With MACE-MPA-0 (machine-learned potential), we obtain for ordered In0.5Ga0.5Al5N5As (P1, #1) (under uniaxial strain of +3% in the [100] direction) a ΔE vs. the undeformed cell of 5.860 meV atom⁻¹ and a uniaxial stress σ (positive in tension) of 4.966 GPa.
With DFT (PBEsol), we obtain for RuNiAl2 (P4/mmm, #123) (remark: without LO-TO splitting) a highest Γ-point phonon frequency of 387 1/cm.
Calculations on Ge3Sn8C (P3m1, #156) ((0001) biaxial strain, ε = -1.5%) with r2SCAN meta-GGA yield a density of states N(E) averaged over approximately EF ± 0.4 eV of 0.150 states/eV per atom, a ΔE vs. the undeformed cell of 4.748 meV atom⁻¹ and a mean in-plane stress (negative in compression) of -1.688 GPa.
Calculations on LiCo2Si (Fm-3m, #225) with DFT (PBEsol) yield an average volume per atom of 9.9 Å3/atom.
Calculations on Nb10W (C2/m, #12) with HSE06 hybrid DFT yield a ΔEf of 0.00 eV/atom.
Calculations on C4H5NO4Se (P-1) with HSE06+D3(BJ) yield an average volume per atom of 10.7 Å3/atom.
Calculations on NiAgCuAl5 (P3m1, #156) with M06-SX yield a density of states N(E) averaged over approximately EF ± 0.2 eV of 0.186 states/eV per atom.
Calculations on C14H8S6 (P21/c, #14) (at 4 GPa) with rVV10 yield a wavenumber of the lowest-lying optical phonon at the Brillouin zone centre (negative if imaginary) of 21.74 1/cm.
With HSE06 hybrid DFT, we obtain for TaW2Al (Fm-3m, #225) (in the TaW2Cu lattice) a calculated bandgap of 0.00 eV.
Calculations on FeRhAu (P4/nmm, #129) with LDA (VWN) yield a density of states N(E) averaged over approximately EF ± 0.2 eV of 1.057 states/eV per atom, a spin polarization near EF of -8.95 % and a highest spin moment of any atom of 2.646 μ_B.
With SevenNet-0 (machine-learned potential), we obtain for Hf2Si (P-62m, #189) a bulk modulus of 140 GPa.
With MACE-MPA-0 (machine-learned potential), we obtain for CaPb2Te3 (Immm, #71) a ΔEf of -0.84 eV/atom.
With DFT-LDA, we obtain for Ba2SiS4 (Ama2) (on the lattice of Sr2SiS4) an electron band mass of 0.89 m₀.
Calculations on 4H-SiC (P63mc, #186) ([1-100]–[0001] shear strain: +1.2%) with GFN1-xTB (tight binding) (remark: doubtful) yield an electron band mass of 0.54 m₀. Experiment gives unstrained SiC (4H, P63mc) an electron mass of 0.36 m_e (conductivity).
Calculations on V2CoNiSi2 (P-4m2, #115) ((001) biaxial strain, ε = -1%) with mBEEF yield a density of states N(E) averaged over approximately EF ± 0.2 eV of 0.551 states/eV per atom and a highest spin moment of any atom of 0.619 μ_B.
With revTPSS, we obtain for Ne (Fm-3m) (at 4.5 GPa) an electron band mass of 0.71 m₀. Experiment gives Ne (solid, Fm-3m) at ambient pressure an electron mass of 0.5 m_e (from Wannier series of methyl iodide impurity, impurity absorption spectra).
Calculations on La2InO2 (I4/mmm, #139) ((001) plane strained biaxially by +1.6%, remaining dimensions unchanged) with PET-OMAD-S (machine-learned potential) yield a ΔE vs. the undeformed cell of 5.976 meV atom⁻¹ and a mean in-plane stress (negative in compression) of 2.001 GPa.
Calculations on Cd4ZnS5 (R3m) (+2.4% biaxial strain in the (0001) plane) with vdW-DF2 yield an electron band mass of 0.12 m₀.
Calculations on C8H6I4 (P-1, #2) (at 4.5 GPa) with SCAN yield an electron band mass of 1.82 m₀.
With optB88-vdW+U, we obtain for Mg2LaSmCu4 (P-6m2, #187) (under uniaxial strain of +0.5% in the [0001] direction) a magnetization M of 0.76 μB per atom.
With PET-OMat-S (machine-learned potential), we obtain for PbCdSnTe3 (P3m1, #156) an average volume per atom of 32.3 Å3/atom.
Calculations on Cs2KMn2F7 (I4/mmm) with PBE+U yield a highest spin moment of any atom of 4.660 μ_B.
With r2SCAN meta-GGA, we obtain for Nb6ZnBi2 (P-62m, #189) (in the Zr6ZnBi2 lattice) a calculated bandgap of 0.00 eV.
With r2SCAN meta-GGA, we obtain for CoRhAl6 (R3m, #160) a density of states N(E) averaged over approximately EF ± 0.2 eV of 0.435 states/eV per atom, a spin polarization near EF of -13.17 % and a highest spin moment of any atom of 1.553 μ_B.